| compound | case | functional | remark | ¹¹⁵In nuclear quadrupole coupling constant (C_Q) [MHz] | quadrupolar asymmetry parameter η$_{Q}$ |
|---|---|---|---|---|---|
| amorphous InGaZnO_x (In/Ga/Zn molar ratio 2/3/1) | In atom (bonded to 7 O; to 6 O without the defect; 2.68 Å from the defect) at interstitial H (charge +1; as a hydroxyl; nearest metals Zn at 2.5 Å, In at 2.7 Å, Zn at 2.7 Å, In at 2.8 Å and Ga at 3.1 Å) | r²SCAN | such values missed their lab check, which had only other elements; a learned potential made the glass; includes a lasting rearrangement of the glass | 59 | 0.18 |